Simulation summary

clean (110) surface of tantalum, C atom (in C2H5; bonded to 2 H and C, and to 3 Ta of the surface) of reacted GaEt3 (split into C2H5Ga (on Ta), C2H5 (on Ta), C2H4 (on Ta) and H (on Ta)), θ = 0.81 nm⁻²
functional: r2SCAN on r2SCAN+rVV10 geometries
remark: other products may be lower
Bader charge of C (ground state): -0.56 e
Bader charge of C (with the core hole, counting its charge): -1.26 e
adsorbate's gain of Bader electrons with the core hole (which overstates the charge transfer): 0.64

reaction Al(CH3CH(CH2)CH3)(acac)* → Al(acac)* + CH3CH(CH2)CH3* on Al-terminated Ni2Al3(10-11), acac: acetylacetonate
functional: harmonic transition-state theory on RPBE//rev-vdW-DF2
log10 of the forward rate constant in s⁻¹ (200 °C): 0.2
log10 of the forward rate constant in s⁻¹ (300 °C): 2.5
log10 of the forward rate constant in s⁻¹ (400 °C): 4.1
log10 of the backward rate constant in s⁻¹ (300 °C, per site at unit coverages): 3.5

β-Si3N4 (P63/m, #176), Mg-on-Si substitution next to a Si-on-N antisite, on N bonded to 3 Si at 1.74 Å on average, magnetization 0 μB per cell at charge +3 and 1 μB per cell at charge +2
functional: r2SCAN
remark: it has rearranged away from the named sites; one vibration describes it poorly; such barriers missed their lab check, and real ones can be far lower
Marcus capture barrier (electron capture at charge +3): 1.22 eV
classical capture barrier from the configuration-coordinate curves (hole capture at charge +2): 0.39 eV
Marcus capture barrier (hole capture at charge +2): 0.17 eV

antipolar orthorhombic Pbca HfO2 with a magnesium cation fraction of 6.25% and a compensating oxygen-vacancy concentration of 3.12% of O sites, -2% biaxial strain relative to the polar phase's (001) plane, lowest-energy orientation for this phase, one Hf30Mg2O62 SQS cell
functional: LDA
remark: not checked against measurements
energy relative to the polar Pca21 film: -43.0 meV per formula unit

Bi3SbTe6 (R-3m, #166), Au interstitial, atomically ordered alloy
functional: DD-RSH-CAM
remark: a lower state may be missing; this method missed its lab check
highest stable charge: 1 e
lowest stable charge: 0.00 e

decomposition of Si3H8* to SiH3SiH2SiH2* + H* over silicon-terminated CoSi2(111) with preadsorbed chlorine (9.0 atoms/nm²), 1.12 nm² surface supercell
functional: harmonic transition-state theory on r2SCAN+rVV10//rev-vdW-DF2
remark: the same calculation in rev-vdW-DF2 missed its lab check on clean surfaces' barriers; the surface itself rearranges; the layer rearranges into a higher form than its reference, and a lower one may exist; may include a further rebuilding of the surface; a lower path may have been missed
log10 of the forward rate constant in s⁻¹ (200 °C): -9.8
log10 of the forward rate constant in s⁻¹ (300 °C): -6.0
log10 of the forward rate constant in s⁻¹ (400 °C): -3.4
log10 of the backward rate constant in s⁻¹ (300 °C, per site at unit coverages): 0.2
log10 of the reaction probability per collision from the gas (300 °C, if the layer doesn't block it): -19.5

Pca2₁ HfO2 with Sc on 6.25% and P on 6.25% of the cation sites, unstressed, one Hf28Sc2P2O64 SQS, uniform polarization inversion, SA-type oxygen displacement across the cation planes, Pbcm structure on the path
functional: PBEsol
remark: the same calculation in r2SCAN+rVV10 missed its lab check; real films switch at far lower fields
intrinsic coercive field from the path's steepest slope (forward): 29.4 MV/cm
intrinsic coercive field from the path's steepest slope (backward): 41.3 MV/cm

amorphous In-Ga oxide (In:Ga = 2:1), O atom (bonded to 3 In and 1 Ga; to 2 In and 1 Ga without the defect; 2.34 Å from the defect) at an O vacancy with one H 4.3 Å away (charge -1; as H on metal; the missing O was bonded to 2 In and 1 Ga; the metals nearest to the vacant site are In at 1.8 Å, In at 2.0 Å, In at 2.2 Å, In at 2.3 Å and In at 3.8 Å)
functional: HSE06 on r2SCAN geometries
remark: such values missed their lab check; a learned potential made the glass; it may ionize in a larger cell; metals trap two of the electrons, and in HSE06 such forms are almost never as stable as charge +1; the sign means little, as η is near 1
quadrupole coupling C_Q of ¹⁷O: -2.89 MHz